formula & symmetry & system & method & E − E$_{ref}$ (PBEsol, ref: lower-energy structure in the trial report) [meV/atom] \\
\hline
triclinic Li$_4$MoO$_5$ & P$\bar{1}$, no. 2 & compare: structure & PBEsol against the same structure & 4 \\
UO2(SO4) & P42/m & compare: structure & PBEsol against the same structure & 38 \\